{"compound": "Fe3Pt4Ni2", "space_group": "C2/m", "system": "(100) surface, 3.9 Å film", "method": "r2SCAN+rVV10", "remark": "doubtful: the result may have an error that comes from the set-up or the analysis", "max. atomic spin moment ms [Bohr magnetons]": 3.374}
{"compound": "Al2Ga3NP4", "space_group": "C2", "method": "MACE-MPA-0+D3(BJ) (machine-learned potential)", "volume [Å³ per atom]": 17.9}
{"compound": "RuRh2Co", "space_group": "P4/mmm", "method": "DFT (PBEsol)", "density of states within about 0.4 eV of the Fermi energy [states/eV per atom]": 1.207, "degree of spin polarisation around EF [%]": -17.85, "max. atomic spin moment ms [Bohr magnetons]": 1.665}
{"compound": "CuCoS2", "space_group": "R-3m", "method": "DFT (PBEsol)", "volume [Å³ per atom]": 15.5}
{"compound": "double perovskite Ba2YSbO6", "system": "substitutional molybdenum on the antimony site (Mo_{Sb}), 1 in 4", "method": "HSE06 hybrid DFT", "remark": "doubtful: it includes the strain energy of another functional's geometry", "ΔE_sub [eV]": -1.05}
{"compound": "PdFeTe2", "space_group": "P-3m1", "method": "DFT-LDA", "remark": "doubtful", "bulk modulus B [GPa]": 86}
{"compound": "Cd3Zn4O7", "space_group": "Cm", "system": "substitutional magnesium on the zinc site (Mg_{Zn}) (site 1 of 4), 1 in 12", "method": "LDA+U", "theoretical occupied-unoccupied gap [eV]": 0.000}
{"compound": "Sr2RhZn", "space_group": "R3m", "system": "(11-20) surface, 6.5 Å film", "method": "HSE12s", "WF [eV]": 3.00}
{"compound": "Zr6PdIn", "space_group": "I4/mmm", "system": "(100) surface, 8.8 Å film", "method": "r2SCAN meta-GGA", "density of states within about 0.2 eV of the Fermi energy [states/eV per atom]": 1.079}
{"compound": "Sc4InSnC2", "space_group": "P-6m2", "system": "Ta substituting for Sc (site 1 of 2), 1 in 16", "method": "HSE06 hybrid DFT", "density of states within about 0.4 eV of the Fermi energy [states/eV per atom]": 0.284}
{"compound": "Y8CuTe4Se3", "space_group": "R-3m", "method": "r2SCAN meta-GGA", "unit-cell edge length a [Å]": 8.394, "c-axis lattice parameter [Å]": 21.06}
{"compound": "Zr4GeC2As", "system": "(11-20)-oriented film, about 8 Å thick", "method": "HSE06 hybrid DFT", "density of states within about 0.2 eV of the Fermi energy [states/eV per atom]": 0.287}